{"compound": "reaction Co(tmeda)Cl2* → Co(tmeda)Cl* + Cl* on Si-terminated CoSi2(111) precovered with 16.1 Si per nm²", "system": "1.49 nm² cell, tmeda: tetramethylethylenediamine", "method": "optB88-vdW//rev-vdW-DF2", "remark": "the same calculation in rev-vdW-DF2 missed its lab check on clean surfaces' barriers; no saddle, as the path falls straight to the products; a reactant or product has no intact minimum", "energy of the proposed path's top relative to the gas-phase reactant [eV]": -2.15}
{"compound": "reaction AlH3(N(CH3)3)* → AlH3* + N(CH3)3* on Rh(111) precovered with 2.5 Me-amd per nm²", "system": "1.57 nm² cell, Me-amd: N,N'-dimethylacetamidinate", "method": "RPBE//rev-vdW-DF2", "remark": "no saddle, and the path may rise further", "energy of the proposed path's top relative to the gas-phase reactant [eV]": -0.79}
{"compound": "dissociation of adsorbed IrH(PF₃)₄ into adsorbed Ir(PF₃)₄ and H on PF₃-precovered Ir(111) (1.9 PF₃ per nm²)", "system": "in-plane cell area 1.61 nm²", "method": "rev-vdW-DF2", "remark": "this method missed its lab check on clean surfaces' barriers; any barrier to entering the layer is left out; no saddle, as the path falls straight to the products; further bonds break past the saddle", "energy of the proposed path's top relative to the gas-phase reactant [eV]": -0.56}
{"compound": "SiH₃Cl(ads) → SiH₂Cl(ads) + H(ads) on NbSi₂(10-12) (Si termination, Cl precoverage 9.1 nm⁻²)", "system": "in-plane cell area 1.53 nm²", "method": "optB88-vdW//rev-vdW-DF2", "remark": "the same calculation in rev-vdW-DF2 missed its lab check on clean surfaces' barriers; the layer has a lower arrangement that the search missed; the surface itself rearranges; counts from the reactant's rearranged layer; the top may be too high, as its layer is in a higher form than the reactant's; the search may have missed a lower arrangement of the layer; may include a further rebuilding of the surface; the barrier may be far too high, as the top wasn't joined to the reactant; no saddle, as the path falls straight to the products", "energy of the proposed path's top relative to the gas-phase reactant [eV]": 0.42}
{"compound": "reaction Mo(CH2CHCH2)Cp(CO)2* → Mo(cyclo[CCHCHCHCH])(CH2CHCH2)(CO)2* + H* on Mo(321) precovered with 10.8 NH per nm²", "system": "in-plane cell area 1.67 nm²", "method": "r²SCAN+rVV10//rev-vdW-DF2", "remark": "the same calculation in rev-vdW-DF2 missed its lab check on clean surfaces' barriers; the barrier may be far too high, as the top wasn't joined to the reactant; any barrier to entering the layer is left out; no saddle, as the path falls straight to the products", "energy of the proposed path's top relative to the gas-phase reactant [eV]": -0.23}
{"compound": "reaction Ru(chd)(CO)3* → Ru(chd)(CO)2* + CO* on Ru(10-15) precovered with 11.8 H per nm²", "system": "1.69 nm² cell, chd: 1,3-cyclohexadiene", "method": "RPBE//rev-vdW-DF2", "remark": "no saddle, as the path falls straight to the products", "energy of the proposed path's top relative to the gas-phase reactant [eV]": 0.66}
{"compound": "reaction AlH(CH3)2* → AlH(CH3)* + CH3* on Al-terminated RuAl(100) precovered with 3.1 (Cp) per nm²", "system": "in-plane cell area 1.61 nm²", "method": "rev-vdW-DF2", "remark": "this method missed its lab check on clean surfaces' barriers; any barrier to entering the layer is left out; no saddle, and the path may rise further", "energy of the proposed path's top relative to the gas-phase reactant [eV]": -0.45}